DFT (LDA) run on Al2Ge2O7 (001) surface [No. 15], d_slab = 13.7 Å (remark: doubtful: it includes the strain energy of another functional's geometry) finished: surface energy = 1.4 J/m²
DFT-r2SCAN run on Ni3PdGeSi (11-20) surface [No. 156], d_slab = 7.9 Å finished: surface energy = 1.5 J/m²
HSE12s run on Ag2Mg4Sr (001) surface [No. 136], d_slab = 11.4 Å (remark: doubtful: it includes the strain energy of another functional's geometry) finished: surface energy = 0.8 J/m²
PET-MAD-S 1.6 (machine-learned potential) run on InAuMgCa (110) surface [No. 36], d_slab = 8.2 Å finished: surface energy = 1.1 J/m²
DFT-r2SCAN run on Sn2Ir2Ba (101) surface [No. 139], d_slab = 4.2 Å finished: surface energy = 0.9 J/m²
DFT-HSE06 run on Ga4AgCa (001) surface [No. 12], d_slab = 15.5 Å (remark: doubtful: it includes the strain energy of another functional's geometry) finished: surface energy = 1.0 J/m²
PET-OMAD-S (machine-learned potential) run on In4PdPt2 (10-11) surface [No. 166], d_slab = 10.8 Å finished: surface energy = 0.8 J/m²
PET-OMat-S (machine-learned potential) run on Zn2SrGe2 (100) surface [No. 129], d_slab = 8.7 Å finished: surface energy = 0.6 J/m²